r2SCAN on r2SCAN+rVV10 geometries predicts that a surface Zn atom (bonded to 4 O; 1.3 Å below the adsorbate-free surface's top heavy atom; one of 3 alike) beside the adsorbed product of the step O-H* + InEt3 → O-InEt2* + C2H6 on hydroxylated wurtzite ZnO(0001), with 5.6 bridging OH per nm² (coverage 0.92 per nm²) (remark: the slab has an unscreened polarization field; the product may have lower forms) has a ground-state Bader charge of Zn of 1.29 e, an atoms-in-molecules (AIM) charge on Zn with the core vacancy present and its charge counted of 1.85 e and a highest minus lowest initial-state Zn 2p3/2 core-level shift (CLS) among like atoms of 0.29 eV.